F at the Σ5 (310)[001] symmetric tilt grain boundary in fcc Al, one solute atom per 1.01 nm² / DFT (r2SCAN) (remark: this method missed its lab check) / segregation energy from its most stable form, off the lattice sites beside an empty Al site, in bulk Al (negative if bound) (most stable site): -0.71 eV